PBEsol + Boltzmann transport with a constant relaxation time gives LaRu4Sb12 [Im-3] (r2SCAN structure) (remark: the same calculation in r2SCAN missed its lab check on Hall coefficients for a constant mean free path) an ordinary weak-field Hall coefficient at 295 K (negative if electron-like) of 23.4 ×10⁻¹⁰ m³/C.

PBEsol on HSE06 geometries gives an O-on-C substitution neighboring the H interstitial in 4H-SiC (4H polytype, charge 0, spin 1/2, on the quasi-cubic site of C, about C1 symmetry, nucleus: Si with 4 C at 1.86 to 1.89 Å, 2.93 Å from the atom with the most spin) (remark: this charge is never the stable one) a net spin on the atom (in its Voronoi cell) of 0.029 electrons.

r²SCAN gives oxygen-vacancy–sulfur complex near the amorphous SiO2/amorphous InGaZnO4 interface (model no. 2) (5.7 Å into the a-SiO2 from interface 1) (remark: one site in one model; not checked against measurements) a binding energy (positive if bound) relative to a free S atom (charge 0 before and after) of 3.78 eV, a binding energy (positive if bound) relative to a free S atom (Fermi level at the VBM of amorphous InGaZnO4) of 2.21 eV, a binding energy (positive if bound) relative to a free S atom (Fermi level at mid-gap of amorphous InGaZnO4) of 3.72 eV and a binding energy (positive if bound) relative to a free S atom (Fermi level at the CBM of amorphous InGaZnO4) of 3.78 eV.

r²SCAN gives an O atom (bonded to 1 In and 2 Ga; to 2 In and 2 Ga without the defect; 3.35 Å from the defect) at an O vacancy holding two H (charge +2; as one H on metal and a hydroxyl; the missing O was bonded to 2 In and 1 Ga; nearest metals Ga at 1.9 Å, In at 2.3 Å, In at 2.3 Å, Ga at 3.6 Å and In at 3.7 Å) in a-In-Ga-O (cation ratio In:Ga = 1:1) (remark: not checked against measurements; a learned potential made the glass; without the cell's charged background, about 0.2 eV higher per unit of positive charge; with the core hole its sign may differ) an initial-state O 1s binding-energy shift (relative to its element's mean in the defect-free film) of -0.39 eV and an initial-state O 1s binding-energy shift (relative to the same atom without the defect) of -0.25 eV.

HSE06-D3//r²SCAN+rVV10 predicts that SiH2(NMe2)2 adsorbed on hydroxylated anatase TiO2(001), with 4.7 terminal OH per nm² (coverage 0.78 per nm², intact) (remark: not checked against measurements; the real surface's reconstruction is left out) has an adsorption energy (negative if bound) of -1.50 eV.

PBEsol gives Ca/Zr co-doped rocksalt GaN with 8.33% Ca and 8.33% Zr on the cation sites (0 GPa, Ga40Ca4Zr4N48 quasirandom supercell, single configuration) (remark: not checked against measurements) a lattice constant a of 4.386 Å.

PBE0-D3(BJ)//ωB97X-D3(BJ) gives gaseous MoCl3⁺ (triplet, cation of: molybdenum trichloride) (remark: the singlet is spin-contaminated, so the true gap may differ much) an electronic energy of the singlet relative to the triplet of 0.28 eV.

binary-encounter-Bethe (BEB) theory on Hartree-Fock orbitals with an ωB97M-V threshold gives gaseous BCl2(dmp) (name: dichloro(3-dimethylaminopropyl)borane) (remark: not checked against measurements) a peak total electron-impact ionization cross section of 22.7 Å² and an electron energy at the peak of the ionization cross section of 74 eV.

r²SCAN+rVV10 gives a gain peak (mostly the antisymmetric N-H stretch of weakly hydrogen-bonded NH2 bonded to Si) in the infrared difference spectrum (after less before, reacting groups only, field normal to the surface, 20 cm-1 line width) of the step N-H* + SiMe3(NMe2) → N-SiMe2(NMe2)* + CH4 on β-phase Si3N4 (0001) surface with areal densities of 6.0 NH2/nm² and 6.0 NH/nm² (cell area 1.5 nm²) (remark: such values missed their lab check in r2SCAN+rVV10; the product may have lower forms) a harmonic wavenumber of 3618 cm-1.

r²SCAN ΔSCF predicts that a Ga atom (neighbours O at 1.82, 1.86 and 1.86 Å; H at 1.68 Å; nearest metal Zn at 2.91 Å; 1.68 Å from the defect) at an O vacancy holding one H (charge -1; as H on metal; the missing O was bonded to 3 Ga; nearest metals Ga at 1.9 Å, Ga at 1.9 Å, Ga at 2.3 Å, Zn at 3.2 Å and Ga at 3.3 Å) in a-Ga-Zn-O (cation ratio Ga:Zn = 2:1) (remark: not checked against measurements; a learned potential made the glass; metals trap two of the electrons, and in HSE06 such forms are almost never as stable as charge +1; without the cell's charged background, about 0.2 eV higher per unit of positive charge) has a core-level Ga 2p binding-energy shift (relative to its element's mean in the defect-free film) of -0.14 eV.

optB88-vdW//r²SCAN+rVV10 predicts that the reaction O-[C6H15Si]* + MoCl5 → O-MoCl4* + [C6H15Si]Cl at a full inhibitor layer of (tert-butyl)(dimethylamino)dimethylsilane (bound by SiMe2(tBu)(NMe2) + H* → SiC6H15* + C2H7N; 2.1 per nm²), less one molecule per cell, on a-SiO2 slab with 4.1 surface OH per nm² (1.45 nm² supercell) (remark: not checked against measurements; one patch of a glass that a learned potential made; the slab has a lower form) has a transition-state energy (relative to the separated reactants) of 0.78 eV, an activation barrier (from the adsorbed state) of 1.71 eV, a reaction energy (from the separated reactants to the adsorbed products) of -0.67 eV and a reaction energy (from the separated reactants to the separated products) of 0.36 eV.

r²SCAN+rVV10 predicts that a slab model of the antipolar orthorhombic Pbca Hf0.5Zr0.5O2 (011) surface (free-standing, 8 cation layers) (Miller indices referred to a 10.0 × 5.2 × 5.1 Å cell, alternating Hf and Zr planes, clean surface) (remark: not checked against measurements; the k-mesh can miss a band edge) has an electron affinity (from the bulk band edge, face with the higher vacuum level) of 2.47 eV and an electron affinity (from the bulk band edge, face with the lower vacuum level) of 2.42 eV.

transition-state theory on r²SCAN+rVV10 (no better than guessing on published processes) gives the initial uptake of (tert-butylimido)tris(dimethylamido)tantalum after the inhibitor (dimethylamino)trimethylsilane (100 Pa; a layer with a one-molecule gap in each cell wherever it stays) on clean W(110) vs. a-Si3N4 bearing 4.3 NH2/nm² and 4.3 NH/nm² (precursor pressure at the surface 10 Pa) (remark: this method missed its lab check on sticking probabilities; first steps on ideal surfaces, not a film's selectivity; one patch of a glass that a learned potential made; the limits are for a further step that takes 1 s or no time; the slab has a lower form; this approach missed its lab check on selectivity; uptake on W(110) is rough) a lower limit of log10 of the uptake rate on W(110) over that on Si3N4 (250 °C) of 1.1, a lower limit of log10 of the uptake rate on W(110) over that on Si3N4 (350 °C) of -1.4, a upper limit of log10 of the uptake rate on W(110) over that on Si3N4 (250 °C) of 2.5 and a upper limit of log10 of the uptake rate on W(110) over that on Si3N4 (350 °C) of 3.4.

rev-vdW-DF2//r²SCAN+rVV10 predicts that the reaction O-H* + Ru(tmm)(CO)3 → O-Ru(CO)3(tmm·H)* (Ru(tmm)(CO)3 = tricarbonyl(trimethylenemethane)ruthenium) at a full inhibitor layer of butanethiol (bound by BuSH + OH* → C4H9S* + H2O; 3.0 per nm²), less one molecule per cell, on hydroxylated monoclinic ZrO2(-111), with 4.5 bridging OH per nm² (1.33 nm² cell) (remark: not checked against measurements; other bonds change too) has a reaction energy (from the separated reactants to the adsorbed products) of -0.04 eV.

LAK on r²SCAN geometries predicts that an O atom (bonded to 4 Zn; 3.26 Å from the defect) (the higher in coupling of 2 such) at an O vacancy holding one H (charge -1; as H on metal; the missing O was bonded to 1 In and 3 Zn; nearest metals Zn at 1.5 Å, Zn at 2.0 Å, Zn at 2.1 Å, In at 2.1 Å and In at 3.5 Å) in amorphous In-Zn oxide (In:Zn = 1:3) (remark: such values missed their lab check; a learned potential made the glass; it may ionize in a larger cell; metals trap two of the electrons, and in HSE06 such forms are almost never as stable as charge +1) has a quadrupole coupling C_Q of ¹⁷O of 1.68 MHz.

optB88-vdW//rev-vdW-DF2 predicts that CH3CH2CH2* decomposition to CH3CHCH2* + H* over Mo/N-terminated β-Mo2N(001) (remark: the same calculation in rev-vdW-DF2 missed its lab check) has an activation barrier from the adsorbed reactant of 0.42 eV.

r²SCAN+rVV10 gives a free-standing (0001)-cut membrane of corundum-structured Al2O3 (R-3c) comprising 8 cationic layers (Miller indices referred to a 4.8 × 4.8 × 13.0 Å cell, 1 H2O adsorbed per 20 Å² surface cell on each side) (remark: not checked against measurements) a change from the bulk in the spacing between cation layers 1 and 2 (counted from the surface, mean of both faces) of -7.7 %, a change from the bulk in the spacing between cation layers 2 and 3 (counted from the surface, mean of both faces) of 2.4 %, a change from the bulk in the spacing between cation layers 3 and 4 (counted from the surface, mean of both faces) of -0.2 % and a change from the bulk in the spacing between cation layers 4 and 5 (counted from the surface, mean of both faces) of -0.1 %.

RPBE predicts that Mo [Im-3m, no. 229] ([221] tensile deformation with full transverse and shear relaxation) (remark: the same calculation in r2SCAN missed its lab check; in r2SCAN an instability sets in before the peak) has an ideal tensile strength (first peak of the true stress) of 30.6 GPa.

PBEsol predicts that the band of the antisymmetric deformation of SiH3 bonded to Ge (2 modes per cell) at the reacting site before the step SiH3* → SiH* + H2(g) (at two bonded surface atoms (Ge-SiH3 and Ge-H)) on H-terminated Ge(110) (apart from the reaction site) (cell area 1.4 nm²) has a harmonic wavenumber (intensity-weighted mean) of 882 cm-1.

HSE06-D3(BJ)//r²SCAN+rVV10 gives the etch step *OH + *OH → *O + H2O(g) (H2O forming from OH and a neighbouring OH; once the site has reacted with 2 HF) on bare amorphous HfO2 (1.19 nm² cell) (remark: not checked against measurements; one patch of a glass that a learned potential made; the initial surface may have a lower form) an activation barrier of 1.67 eV and a reverse barrier (from the adsorbed products) of 0.60 eV.

r²SCAN+rVV10 on r²SCAN geometries predicts that an extra Co atom in organosilicate glass (SiCOH) with two methyl groups to three Si (Fermi level at mid-gap) (remark: not checked against measurements; the glass is a bond-switching model; a higher charge may be more stable) has a most stable charge state of 1 e.

B2GP-PLYP-D3(BJ)//ωB97X-D3(BJ) predicts that gaseous LaCl2(NEtMe) (name: dichloro(ethylmethylamido)lanthanum) (remark: not checked against measurements) has a vertical ionization energy of 8.32 eV, an adiabatic ionization energy of 7.53 eV, a vertical electron affinity of 0.88 eV, an adiabatic electron affinity of 0.95 eV and an anion vertical detachment energy of 1.08 eV.

transition-state theory on r²SCAN+rVV10 predicts that the reaction [C4H9N]H* + HfCp(NMe2)3 → [C4H9N]Hf(C5H5)(NMe2)2* + HNMe2 (HfCp(NMe2)3 = (cyclopentadienyl)tris(dimethylamido)hafnium) at a full inhibitor layer of butylamine (bound by BuNH2 → C4H10N* + ½ H2; 2.5 per nm²) on clean ruthenium (0001) surface (supercell area 1.57 nm², p_gas = 10 Pa) (remark: not checked against measurements; an unconfirmed saddle; the separated products may be too high; with estimated vibrations) has a log10 of the net rate per site in s⁻¹, ignoring competing reactions (150 °C) of -11.4, a log10 of the net rate per site in s⁻¹, ignoring competing reactions (250 °C) of -10.6 and a log10 of the net rate per site in s⁻¹, ignoring competing reactions (350 °C) of -10.0.

HSE06 ΔSCF gives an Al atom (bonded to 5 O at 1.80 to 1.91 Å; 5.3 Å into the amorphous Al2O3 from the interface) in a stack of amorphous Al2O3/amorphous Si3N4 heterostructure (remark: atoms' shifts narrowly missed their lab check; one small model of the interface; the frozen core made Al's shifts 12% off in test molecules) a core-level Al 2p binding-energy shift (relative to the mean line inside the amorphous Al2O3) of -0.14 eV.

B2GP-PLYP-D3(BJ)//ωB97X-D3(BJ) predicts that the gas-phase dissociative electron attachment e⁻ + InEt2 → InEt⁻ + C2H5 (remark: not checked against measurements) has a thermochemical threshold energy at 0 K of 0.67 eV.

HISS gives vacant O site near the boundary between non-crystalline HfO2 and non-crystalline In3GaZn2O8 (1.2 Å into the a-In3GaZn2O8 from interface 1) (remark: one site in one model; one charge is only metastable; the glass itself may hold the carrier; the defect moves or rebonds away from this site; a lower structure may be missing; the same calculation in HSE06 missed its lab check) a transition level above valence band of amorphous In3GaZn2O8 (+2/+1) of 3.54 eV.

HSE06 predicts that Mo-site Ir in free-standing 2H-MoSe2 single layer (remark: such values missed their lab check) has a transition level above valence band (+2/+1) of -0.19 eV, a transition level below conduction band (+2/+1) of 2.17 eV, a transition level relative to the vacuum level (+2/+1) of -5.91 eV, a transition level above valence band (+1/0) of 0.78 eV, a transition level below conduction band (+1/0) of 1.19 eV and a transition level relative to the vacuum level (+1/0) of -4.94 eV.

optB88-vdW//rev-vdW-DF2 predicts that the reaction Rh(C2H4)(Cp)* → Rh(Cp)* + C2H4* on Si-terminated MnP-type RhSi(011) (axes b < a < c) (remark: this method puts whole depositions too far uphill) has a reaction energy (each species adsorbed separately) of -0.72 eV.

r²SCAN on HSE06 geometries gives C on N's site next to C on N's site in Si2N2O [Cmc21] (charge +1, spin 1/2, about C1 symmetry, nucleus: Si with 1 O at 1.61 Å, 2 N at 1.72 Å and 1 C at 1.87 Å, 1.87 Å from the atom with the most spin) (remark: this charge is never the stable one) a net spin on the atom (in its Voronoi cell) of 0.000 electrons.

HSE06 predicts that interstitial H near the interface of nitrided SiO2 on 4H-SiC(11-20) (3.8 Å into the amorphous SiO2 from interface 2, bonded to 1 N at charge +1, bonded to 1 Si at charge -1, Fermi level at the VBM of 4H-SiC, against H2 molecules) (remark: one site in one model; not checked against measurements) has a formation energy (charge 0) of 2.39 eV and a formation energy (charge -1) of 3.57 eV.

PBEsol on rescaled r²SCAN geometries gives an isolated 0.66 nm thick (111) slab of Rh [Fm-3m, no. 225] (slab of 3 atomic layers, ordered H adlayer (8 atoms/nm²) on the top surface, 300 K, transport along [1-21]) (remark: not checked against measurements; functionals differ widely on its moments) a ballistic conductance per width of 15.5 G₀/nm, a ballistic conductance per cross-sectional area of 1.84 ×10¹⁵ S/m², a ratio to the bulk's ballistic conductance per area of 0.792, a ratio to the bulk's conductivity (at the same constant relaxation time) of 0.513 and a ratio to the clean film's ballistic conductance (along the same crystal direction) of 0.893.

PBEsol on HSE06 geometries gives Al on Si's site next to S on Si's site in diamond cubic Si [Fd-3m] (charge 0, spin 1/2, about Cs symmetry) a net spin on all the Al atoms of 0.02 electrons, a net spin on all the S atoms of 0.05 electrons and a net spin on all the Si atoms of 0.93 electrons.